ωB97X-D3(BJ) predicts that the reactant complex for WCl5 + Si(NH2)(OSiH3)3 → W(NHSi(OSiH3)3)Cl4 + HCl in the gas phase (doublet; second reactant: a molecular model of an amino group on oxide; surface modeled: silicon oxynitride) has a W-Cl distance (bond that the reaction breaks) of 2.28 Å, a W-Cl Mayer bond order (bond that the reaction breaks) of 1.14, a H-N distance (bond that the reaction breaks) of 1.02 Å, a H-N Mayer bond order (bond that the reaction breaks) of 0.91, a W-N distance (bond that the reaction forms) of 2.26 Å and a W-N Mayer bond order (bond that the reaction forms) of 0.49. r²SCAN+rVV10 gives a Si atom (bonded to 4 O, and to O of the surface) of intact adsorbed Si(OEt)4 on bare MgO(100) surface (surface concentration Γ = 0.71 nm⁻²) a bond length Si-O of 1.74 Å, a bond length Si-O (to the surface) of 1.67 Å and a height above the adsorbate-free surface's top heavy atom of 1.9 Å. rev-vdW-DF2 predicts that a SiF2N(CH3)2 surface species on C54-TiSi2(131) with Si and Ti in the outermost layer (axis lengths a < b < c) has a shortest bond from adsorbate N to surface Ti of 2.23 Å, a shortest bond from adsorbate Si to surface Si of 2.47 Å, a shortest bond from adsorbate Si to surface Ti of 2.86 Å, a shortest bond from adsorbate F to surface Ti of 2.10 Å, a longest C-N bond length within the adsorbate of 1.49 Å and a N-Si bond length within the adsorbate of 1.85 Å. RPBE//r²SCAN+rVV10 gives the reaction O-Si(OEt)3* + OH → O-Si(OEt)2(OCHMe)* + H2O (hydrogen abstraction by a radical; following O-H* + Si(OEt)4 → O-Si(OEt)3* + EtOH; the grafted Si is bonded to one O of the surface) on α-cristobalite SiO2(101) with 4.9 single silanols per nm² (1.63 nm² cell) (remark: not checked against measurements) a reaction energy (from the separated reactants to the separated products) of -1.18 eV, a reaction energy (from the separated reactants to the adsorbed products, before desorption) of -1.51 eV and a desorption energy of the gaseous product of 0.32 eV. r²SCAN+rVV10 predicts that a single Sn adatom at a type-A step edge (square microfacet) of Cu(111) has a distance to the nearest Cu atom (at the step's foot) of 2.61 Å, a Bader charge (at the step's foot) of 0.28 e and a magnitude of its Hirshfeld spin moment (at the step's foot) of 0.00 μB. HSE06 on r²SCAN geometries gives an In atom (bonded to 6 O; 3.03 Å from the defect) at interstitial H (charge -1; as a hydroxyl; nearest metals In at 2.6 Å, In at 2.6 Å, Ga at 2.8 Å, Ga at 2.9 Å and In at 2.9 Å) in amorphous In-Ga oxide (In:Ga = 2:1) (remark: such values missed their lab check, which had only other elements; a learned potential made the glass; it may ionize in a larger cell; metals trap two of the electrons, and in HSE06 such forms are almost never as stable as charge +1; includes a lasting rearrangement of the glass) a quadrupole coupling C_Q of ¹¹⁵In of 279 MHz. DD-RSH-CAM predicts that interstitial manganese (Mn_i) in zinc-blende ZnSe (remark: a lower state may be missing; less sure for a partly filled d or f shell; this method missed its lab check) has a transition level above valence band (+2/+1) of 2.85 eV and a transition level below conduction band (+2/+1) of 0.23 eV. LAK on r²SCAN geometries predicts that an O atom (bonded to 4 In; 3.92 Å from the defect) at an O vacancy holding two H (charge 0; as two H on metals; the missing O was bonded to 3 In; nearest metals In at 1.8 Å, In at 2.3 Å, In at 2.4 Å, In at 3.1 Å and In at 3.3 Å) in amorphous In-Zn oxide (In:Zn = 5:1) (remark: such values missed their lab check; a learned potential made the glass) has a quadrupole coupling C_Q of ¹⁷O of 2.77 MHz. r²SCAN gives interstitial Ir in amorphous HfAl2O5 (in the +2 charge state, mean over the most stable site of each cell) (remark: this method missed its lab check; a learned potential made the glass) a distance from Ir to its nearest atom of 1.96 Å. DFT-LDA predicts that tetragonal (P42/nmc) HfO2 with Y on 6.25% of the cation sites and Ta on 6.25% of the cation sites (clamped to the polar phase's (001) plane at 0% biaxial strain, in its own lowest orientation, one quasi-random Hf28Y2Ta2O64 cell) (remark: the same calculation in r2SCAN+rVV10 missed its lab check; the tetragonal cell is distorted, and is tetragonal only on average) has an energy relative to the polar Pca21 film of 57.3 meV per formula unit. PBEsol on HSE06 geometries gives an iridium dopant on a zirconium site (IrZr) in baddeleyite (ZrO2) (charge -2, spin 1/2, about C1 symmetry, nucleus: Zr with 7 O at 2.05 to 2.34 Å, 3.63 Å from the atom with the most spin) (remark: this charge is never the stable one) a net spin on the atom (in its Voronoi cell) of 0.009 electrons. RPBE//rev-vdW-DF2 gives the dissociation of adsorbed O2 into 2 adsorbed O atoms on Rh(211) at an EtCp coverage of 1.7 nm⁻² (lateral cell area: 1.78 nm²) (remark: the clean surface's value is doubtful; the clean surface's cell may differ in width) an energy of the transition state less that on the clean surface, both relative to the gas of -0.15 eV.